Within r²SCAN ΔSCF, the Al–Ti complex (Al_{Si}–Ti_{Hf}) in hafnon (HfSiO4) (charge -1, atom: Ti with 8 O at 1.89 to 2.29 Å, part of the defect) (remark: such values missed their lab check, which had only other elements) is found to have a Ti 2p core-level shift with respect to Ti_Hf in the 0 charge state of -0.50 eV, an initial-state component of the Ti 2p XPS chemical shift, referenced to titanium substituting for hafnium in the 0 charge state of -0.60 eV and a final-state contribution to the Ti 2p core-level shift relative to Ti on the Hf site in charge state 0 of 0.10 eV. The Ge–Ti complex (Ge_{Al}–Ti_{Al}) in wurtzite AlN (charge -2, atom: Ti with 4 N at 1.89 to 2.33 Å and 1 Ge at 2.40 Å, part of the defect) was studied in HSE06 ΔSCF on r²SCAN geometries (remark: such values missed their lab check, which had only other elements), where its Ti 2p core-level shift with respect to Ti_Al in the +1 charge state equals -5.22 eV. Ti-site Os (Os_{Ti}) in rutile TiO2 (charge +4, atom: Ti with 6 O at 1.87 to 2.13 Å, 3.7 Å from the defect) was studied in r²SCAN ΔSCF (remark: such values missed their lab check, which had only other elements), where its ΔBE(Ti 2p) vs. defect-free bulk equals -0.11 eV, its initial-state term of ΔEB(Ti 2p) (defective minus perfect crystal) equals -0.16 eV and its screening contribution to the Ti 2p binding-energy shift with respect to the pristine crystal equals 0.05 eV. Within r²SCAN ΔSCF, Hg on Ti's site in tetragonal SrTiO3 (space group I4/mcm) (charge -2, atom: Ti with 6 O at 1.80 to 2.03 Å, 3.9 Å from the defect) (remark: such values missed their lab check, which had only other elements) is found to have a ΔBE(Ti 2p) vs. defect-free bulk of -0.34 eV, an initial-state term of ΔEB(Ti 2p) (defective minus perfect crystal) of -0.37 eV and a screening contribution to the Ti 2p binding-energy shift with respect to the pristine crystal of 0.03 eV. Within PBEsol ΔSCF on r²SCAN geometries, the Sn–Ti complex (Sn_{Hf}–Ti_{Hf}) in monoclinic HfO2 (space group P2_1/c) (charge 0, atom: Ti with 7 O at 1.90 to 2.31 Å, part of the defect) (remark: such values missed their lab check, which had only other elements) is found to have a Ti 2p core-level shift with respect to Ti_Hf in the 0 charge state of -0.03 eV.